DFT results

Calculations on the nitrogen–hydrogen complex (N(O)–H(i)) in monoclinic hafnia (#14) (O sublattice position coordinated by 4 Hf atoms, mean separation 2.20 Å, total spin magnetization 1 μB (charge state -1), 0 μB (charge state -2), metastable state of the -1 defect) with r²SCAN (remark: one charge is never the lowest (negative U); the pair isn't bound at some charges; such barriers missed their lab check, and real ones can be far lower) yield a classical barrier for electron capture at charge state -1 (configuration-coordinate diagram) of 0.05 eV and a ΔE_b for e⁻ capture (Marcus), initial charge state -1 of 0.08 eV.
With HISS, we obtain for the tin–vacancy complex (Sn(Ga)–V(N)) in wurtzite gallium nitride (#186) (spin state with total moment 0 μB for defect charge +2 and 1 μB for defect charge +1) (remark: from an extrapolated curve; such barriers missed their lab check, and real ones can be far lower) a classical barrier for electron capture at charge state +2 (configuration-coordinate diagram) of 0.04 eV.
Calculations on antisite nitrogen on the silicon sublattice in beta-silicon nitride (#176) (spin state with total moment 1 μB for defect charge -2 and 0 μB for defect charge -3) with HISS (remark: from an extrapolated curve; such barriers missed their lab check, and real ones can be far lower) yield a ΔE_b for hole capture, q = -3 (classical, from potential energy curves along the configuration coordinate) of 1.74 eV.
With HSE06, we obtain for technetium replacing silicon in 4H-silicon carbide (at the k site of Si, total magnetic moment 2 μ_B for q = +1 and 1 μ_B for q = 0) (remark: from an extrapolated curve; such barriers missed their lab check, and real ones can be far lower) a classical barrier for electron capture at charge state +1 (configuration-coordinate diagram) of 1.88 eV.
With r²SCAN, we obtain for interstitial Hf in diamond cubic Si (Fd-3m) (net spin 2 μB at charge +2 and 3 μB at charge +1) (remark: the spin is unsure; from an extrapolated curve; such barriers missed their lab check, and real ones can be far lower) a ΔE_b for hole capture, q = +1 (classical, from potential energy curves along the configuration coordinate) of 0.00 eV.
With r²SCAN, we obtain for arsenic replacing oxygen in β-gallium(III) oxide (O sublattice position coordinated by 3 Ga atoms, mean separation 1.91 Å, total spin magnetization 0 μB (charge state +3), 1 μB (charge state +2), metastable state of the +3 defect) (remark: it has rearranged away from the named sites; one charge is never the lowest (negative U); the host also self-traps holes; such barriers missed their lab check, and real ones can be far lower) a ΔE_b for hole capture, q = +2 (classical, from potential energy curves along the configuration coordinate) of 0.01 eV.